First-principles data

ordered Mg0.25Zn0.75S [P-43m]
functional: DFT-r2SCAN
enthalpy of formation: -1.14 eV atom⁻¹

pyrite-type ZnSe2 [Pa-3]
functional: Boltzmann equation in r2SCAN
Wigner coherence term as a fraction of the total lattice thermal conductivity at 300 K (r2SCAN, Boltzmann transport): 21.44 %
ratio of maximum to minimum directional lattice thermal conductivity at 300 K from the Boltzmann transport equation with the r2SCAN functional: 1.00
lowest directional κL at 300 K (r2SCAN): 1.43 W/m-K
average phonon broadening relative to mode frequency at 300 K from the BTE with the r2SCAN functional: 5.67 %
average lattice thermal conductivity at 300 K from the Boltzmann transport equation with r2SCAN: 1.43 W/m-K

Ga1 Ir3 U2 [P63/mmc]
functional: DFT-r2SCAN
maximum on-site magnetic moment: 1.67 μ_B
volume magnetization μ0M: 0.43 T
absolute value of the spin polarization at EF: 25 %
ferromagnetic stabilization energy relative to the lowest competing magnetic order: 11 meV per magnetic atom

Bi1 Ga1 La1 Sb1 [C2221], (130) surface
functional: r2SCAN+rVV10
E_surf: 0.82 J/m^2

Hg1 Mg2 S3 [Fdd2]
functional: strained cells' levels (r2SCAN, without spin-orbit coupling)
electron DP constant: 2.9 eV

Ir1 Zr2 [I4/mcm], (100) surface
functional: DFT-r2SCAN
E_vac − EF: 3.76 eV

K3SbS4 [I-43m]
functional: DFT-r2SCAN
r2SCAN high-frequency relative permittivity: 3.80

Be2 Tl1 Zr2 [Cmmm]
functional: DFT-r2SCAN
D_calc: 7.89 g/cm3
signed distance to the hull of all other phases (positive above): -37 meV atom⁻¹
cohesive energy: 4.48 eV atom⁻¹
D(EF): 0.47 per eV per atom

ordered MgSe0.75S0.25 [Pmm2]
functional: r2SCAN+rVV10
BTE-calculated LTC along the a axis at 300 K using r2SCAN: 17.20 W/m-K
BTE-calculated b-direction phonon thermal conductivity κph at 300 K in r2SCAN: 13.76 W/m-K
c-axis κ_lat at 300 K from first-principles Boltzmann transport (r²SCAN): 13.19 W/m-K
cutoff MFP giving half of the total lattice thermal conductivity at 300 K by the BTE with the r2SCAN meta-GGA: 97.6 nm
isotropic average of the lattice thermal conductivity tensor at 300 K without isotopic disorder (phonon Boltzmann equation, r2SCAN meta-GGA): 15.68 W/m-K
four-phonon scattering rate of heat-carrying phonons normalized to their total rate at 300 K (Boltzmann equation, r2SCAN functional): 12.1 %

wurtzite CdS [P63mc]
functional: Boltzmann equation in r2SCAN
Wigner coherence term as a fraction of the total lattice thermal conductivity at 300 K (r2SCAN, Boltzmann transport): 0.30 %
ratio of maximum to minimum directional lattice thermal conductivity at 300 K from the Boltzmann transport equation with the r2SCAN functional: 1.11
κ_lat along the lowest-conductivity axis (T = 300 K, BTE, r²SCAN): 12.73 W/m-K
average phonon broadening relative to mode frequency at 300 K from the BTE with the r2SCAN functional: 0.78 %
r2SCAN direction-averaged lattice thermal conductivity κL at 300 K: 13.2 W/m-K
experiment: thermal conductivity = 15.91 W/(m K) (298 K)

ilmenite (FeTiO3)
functional: DFT-r2SCAN
cutoff MFP giving half of the total lattice thermal conductivity at 300 K by the BTE with the r2SCAN meta-GGA: 16.6 nm
four-phonon scattering rate of heat-carrying phonons normalized to their total rate at 300 K (Boltzmann equation, r2SCAN functional): 4.1 %

Ca2In2O5 [Pnma]
functional: DFT-r2SCAN
D_calc: 5.07 g/cm3
signed distance to the hull of all other phases (positive above): 70 meV atom⁻¹
cohesive energy: 4.98 eV atom⁻¹

Li4 O5 U1 [I4/m]
functional: r2SCAN+U
computed lowest direct bandgap: 2.39 eV

Cu1 O2 Pt1 [Pmmm]
functional: DFT-r2SCAN
maximum on-site magnetic moment: 0.40 μ_B
volume magnetization μ0M: 0.00 T
absolute value of the spin polarization at EF: 0.00 %
ferromagnetic stabilization energy relative to the lowest competing magnetic order: -11 meV per magnetic atom

In3 Se2 [R-3m]
functional: r2SCAN+rVV10
net transport spin polarization along the majority-spin direction: 0.00 %
RMS Fermi velocity vF,rms: 7.53 10⁵ m/s
smallest unscreened plasma frequency for any polarisation direction: 3.60 eV
resistivity–mean free path product: 27.6 10⁻¹⁶ Ω m²
product of bulk resistivity and mean free path along the most favourable axis: 26.8 10⁻¹⁶ Ω m²
ρλ along the worst axis: 29.2 10⁻¹⁶ Ω m²

CsPaO3 [Pm-3m]
functional: a photodiode's simulation (drift-diffusion, with HSE06's gap and AMSET on r2SCAN's bands)
photodiode 3 dB bandwidth: 0.69 GHz
efficiency-bandwidth product: 0.12 GHz
J_sat: 517.2 A/cm²
quantum efficiency at a wavelength of 266 nm: 18 %